At the PBEsol on HSE06 geometries level, Sc on Hf's site in HfSiO4 (space group I41/amd) (charge 0, spin 1/2, about C1 symmetry, nucleus: O with 1 Si at 1.59 Å, 1 Hf at 2.16 Å and 1 Sc at 2.31 Å, 2.52 Å from the atom with the most spin) (remark: a lower, rearranged state exists) shows a ¹⁷O isotropic hyperfine coupling constant of -3.50 MHz, a ¹⁷O anisotropic hfi parameter (A∥ − a)/2 of -10.1 MHz, a ¹⁷O C$_Q$ of 2.97 MHz and a N↑ − N↓ in the atom's Voronoi cell of 0.063 electrons.